formula, case, functional, remark, "P_ind normal to the film (E = 1 MV/cm, softer sense) [μC/cm²]", "stored energy density U (E = 1 MV/cm, out of plane, softer polarity) [J/cm³]"
rutile TiO2 with 2 Ga_Ti and 1 V_O per 8-f.u. cell, "lowest arrangement found, (110) film at -2% biaxial strain, space group Cm, the ideal rutile cell's axes a ≤ b, single domain at 0 K and fixed strain", DFT (PBEsol), "the same calculation in r2SCAN+rVV10 missed its lab check; for one orientation of the dopants; seems to include a switch that may be irreversible; the cell is polar, so this may be a frozen ferroelectric's response; r2SCAN+rVV10 missed a lab check of how strain shifts anatase's soft mode; undoped rutile TiO2 comes out much too soft", 15.14, 6.23
Ba-alloyed SrTiO3 perovskite with 1 Ba on the Sr sublattice per 4 formula units, "(001) film clamped to the lattice of SrRuO3, space group Pm, pseudocubic axes a ≤ b, single domain at 0 K and fixed strain", r²SCAN+rVV10 with PBEsol's Born charges and ε∞, "this method missed its lab check; for one orientation of the dopants; seems to include a switch that may be irreversible; the cell is polar, so this may be a frozen ferroelectric's response; r2SCAN+rVV10 missed a lab check of how strain shifts anatase's soft mode; omits the quantum motion that keeps real SrTiO3 non-polar", 45.99, 2.71
rutile TiO2 with 1 Al for Ti and 1 F for O in 8 formula units, "lowest arrangement found, (101) film clamped to the lattice of IrO2, space group P1, the ideal rutile cell's axes, single domain at 0 K and fixed strain", DFT (PBEsol), the same calculation in r2SCAN+rVV10 missed its lab check; for one orientation of the dopants; r2SCAN+rVV10 missed a lab check of how strain shifts anatase's soft mode; undoped rutile TiO2 comes out much too soft, 10.24, 4.87
rutile TiO2 with 2 Al_Ti and 1 V_O per 16-f.u. cell, "lowest arrangement found, (110) film clamped to the lattice of SnO2, space group P1, the ideal rutile cell's axes a ≤ b, single domain at 0 K and fixed strain", r²SCAN+rVV10 with PBEsol's Born charges and ε∞, "this method missed its lab check; the rutile cell can't hold a distortion that may lower it; for one orientation of the dopants; the cell is polar, so this may be a frozen ferroelectric's response; r2SCAN+rVV10 missed a lab check of how strain shifts anatase's soft mode; undoped rutile TiO2 comes out much too soft", 3.26, 1.63
rutile TiO2 with 1 Mg_Ti and 1 V_O per 8-f.u. cell, "lowest arrangement found, (101) film clamped to the lattice of IrO2, space group P1, the ideal rutile cell's axes, single domain at 0 K and fixed strain", r²SCAN+rVV10 with PBEsol's Born charges and ε∞, this method missed its lab check; for one orientation of the dopants; r2SCAN+rVV10 missed a lab check of how strain shifts anatase's soft mode; undoped rutile TiO2 comes out much too soft, 6.88, 3.41
perovskite SrTiO3 with 4 Ca for Sr in 8 formula units, "one quasi-random cell, (001) film at -3% biaxial strain, space group P42mc, pseudocubic axes a ≤ b, single domain at 0 K and fixed strain", DFT (LDA), "the same calculation in r2SCAN+rVV10 missed its lab check; the perovskite cell's tilts and polarity may come from its cation order; for one orientation of the dopants; the cell is polar, so this may be a frozen ferroelectric's response; r2SCAN+rVV10 missed a lab check of how strain shifts anatase's soft mode; omits the quantum motion that keeps real SrTiO3 non-polar", 2.97, 1.52
perovskite KTaO3, "(001) film at -2% biaxial strain, space group P4mm, pseudocubic axes a ≤ b, single domain at 0 K and fixed strain", DFT (LDA), "the same calculation in r2SCAN+rVV10 missed its lab check; the cell is polar, so this may be a frozen ferroelectric's response; r2SCAN+rVV10 missed a lab check of how strain shifts anatase's soft mode; the soft mode is very sensitive to the pseudopotentials", 3.66, 1.93
perovskite SrTiO3, "(111) film at 0% biaxial strain, space group R3c, pseudocubic axes a ≤ b ≤ c, single domain at 0 K and fixed strain", r²SCAN+rVV10 with PBEsol's Born charges and ε∞, "this method missed its lab check; functionals disagree on whether it's polar; seems to include a switch that may be irreversible; the cell is polar, so this may be a frozen ferroelectric's response; its symmetry isn't settled; r2SCAN+rVV10 missed a lab check of how strain shifts anatase's soft mode; omits the quantum motion that keeps real SrTiO3 non-polar", 40.67, 5.20
anatase TiO2 with 1 Hf for Ti in 8 formula units, "(101) film at 0% biaxial strain, space group P-42m, the ideal anatase cell's axes, single domain at 0 K and fixed strain", r²SCAN+rVV10 with PBEsol's Born charges and ε∞, this method missed its lab check; r2SCAN+rVV10 missed a lab check of how strain shifts anatase's soft mode, 5.56, 2.72
rutile TiO2 with 2 Y_Ti and 1 V_O per 8-f.u. cell, "lowest arrangement found, (110) film clamped to the lattice of MoO2, space group P1, the ideal rutile cell's axes a ≤ b, single domain at 0 K and fixed strain", r²SCAN+rVV10 with PBEsol's Born charges and ε∞, this method missed its lab check; the rutile cell is partly reconstructed; functionals give different space groups; for one orientation of the dopants; r2SCAN+rVV10 missed a lab check of how strain shifts anatase's soft mode; undoped rutile TiO2 comes out much too soft, 1.04, 0.52
Zr-alloyed SrTiO3 perovskite with 1 Zr on the Ti sublattice per 4 formula units, "(111) film at -2% biaxial strain, space group P1, pseudocubic axes a ≤ b ≤ c, single domain at 0 K and fixed strain", r²SCAN+rVV10 with PBEsol's Born charges and ε∞, "this method missed its lab check; for one orientation of the dopants; seems to include a switch that may be irreversible; the cell is polar, so this may be a frozen ferroelectric's response; r2SCAN+rVV10 missed a lab check of how strain shifts anatase's soft mode; omits the quantum motion that keeps real SrTiO3 non-polar", 27.73, 3.64
Hf-alloyed SrTiO3 perovskite with 1 Hf on the Ti sublattice per 4 formula units, "(001) film at -1% biaxial strain, space group P4, pseudocubic axes a ≤ b, single domain at 0 K and fixed strain", r²SCAN+rVV10 with PBEsol's Born charges and ε∞, "this method missed its lab check; functionals give different space groups; for one orientation of the dopants; the cell is polar, so this may be a frozen ferroelectric's response; r2SCAN+rVV10 missed a lab check of how strain shifts anatase's soft mode; omits the quantum motion that keeps real SrTiO3 non-polar", 4.06, 2.12